Calculated properties

RPBE//rev-vdW-DF2 run on HI* dissociation into H* and I* on F-covered Rh(111) (11.9 F atoms nm⁻²), 1.01 nm² cell (remark: an adsorbed state may be short-lived; no saddle, as the path falls straight to the products; the reactant is unbound in this method, so this means little) finished: energy of the highest point on the proposed path relative to the adsorbed reactant = 0.02 eV
optB88-vdW//rev-vdW-DF2 run on surface step SiH₂OC(CF₃)(CHC(CF₃)(O))* → SiHOC(CF₃)(CHC(CF₃)(O))* + H* on the Ir(100) surface (remark: the same calculation in rev-vdW-DF2 missed its lab check; no saddle was found on the path) finished: energy of the highest point on the proposed path relative to the adsorbed reactant = 0.08 eV